At the r2SCAN ΔSCF on r2SCAN+rVV10 geometries level, a Sn atom (in C6H18N3Sn; bonded to 3 N) of the adsorbed product of the step Sn(NMe2)4 → Sn(NMe2)3* + NMe2* on clean TiN(100) slab (coverage 0.86 × 10¹⁴ cm⁻²) (remark: not checked against measurements; the product may have lower forms) shows a core-level Sn 3d5/2 binding-energy shift (relative to Sn bonded to 4 N in gaseous Sn(NMe2)4, after adding the adsorbate-free surface's work function) of -1.93 eV, an initial-state part of the Sn 3d5/2 shift (relative to Sn bonded to 4 N in gaseous Sn(NMe2)4, after adding the adsorbate-free surface's work function) of -0.09 eV and a final-state (screening) part of the Sn 3d5/2 shift (relative to Sn bonded to 4 N in gaseous Sn(NMe2)4, after adding the adsorbate-free surface's work function) of -1.84 eV.
At the r2SCAN ΔSCF on r2SCAN+rVV10 geometries level, a Sn atom (in C6H18N3Sn; bonded to 3 N, and to Ta of the surface) of reacted Sn(NMe2)4 (split into C6H18N3Sn (on Ta) and C2H6N (on Ta)) on uncovered, distorted (100) face of TaN in its cubic phase (coverage 0.65 × 10¹⁴ cm⁻²) (remark: not checked against measurements; the thin slab distorts; the surface is metastable, as it has a lower form; the slab is probably too thin, so it may be 0.4 eV off; other products may be lower) shows a core-level Sn 3d5/2 binding-energy shift (relative to Sn bonded to 4 N in gaseous Sn(NMe2)4, after adding the adsorbate-free surface's work function) of -1.63 eV, an initial-state part of the Sn 3d5/2 shift (relative to Sn bonded to 4 N in gaseous Sn(NMe2)4, after adding the adsorbate-free surface's work function) of 0.52 eV and a final-state (screening) part of the Sn 3d5/2 shift (relative to Sn bonded to 4 N in gaseous Sn(NMe2)4, after adding the adsorbate-free surface's work function) of -2.15 eV.